DFT results

When a Ga atom (bonded to 4 O at 1.78 to 1.88 Å) in InGaZnO4 in a low-density amorphous state at 5.53 g/cm³ (pristine structure from quench run 3) is calculated with LAK on r2SCAN geometries (remark: such values missed their lab check; a learned potential made the glass; the sign means little, as η is near 1), the gallium-71 quadrupolar coupling C_Q is 23.3 MHz.
We ran LAK on r2SCAN geometries on a Ga atom (bonded to 5 O; 3.86 Å from the defect) at an O vacancy (charge 0; the missing O was bonded to 3 Ga; nearest metals Ga at 1.6 Å, Ga at 1.6 Å, Ga at 3.0 Å, Ga at 3.1 Å and Ga at 3.8 Å) in amorphous Ga2O3 (remark: such values missed their lab check; a learned potential made the glass) and found that its gallium-71 quadrupolar coupling C_Q is 10.2 MHz.
We ran LAK on r2SCAN geometries on a Ga atom (neighbours O at 1.91, 1.92, 2.02, 2.09 and 2.25 Å; H at 1.66 Å; nearest metal Ga at 3.02 Å; 1.66 Å from the defect) at interstitial H (charge -1; as H on metal; nearest metals Ga at 1.7 Å, In at 2.3 Å, Ga at 2.5 Å, In at 2.8 Å and In at 3.1 Å) in indium gallium oxide (amorphous, 1 In per 5 Ga) (remark: such values missed their lab check; a learned potential made the glass; usually not the lowest form at this charge) and found that its gallium-71 quadrupolar coupling C_Q is 30.4 MHz and its quadrupolar asymmetry is 0.60.